Mn at the Σ13 (510)[001] symmetric tilt grain boundary in bcc Mo, substituting for Mo, 1.32 solute atoms per nm² / r2SCAN / min. Mn-Mo interatomic distance, d$_{min}$ 2.50 Å / q$_{Bader}$(Mn solute) 0.04 e / segregation-induced normal expansion of the grain boundary, relative to the undecorated boundary -0.04 Å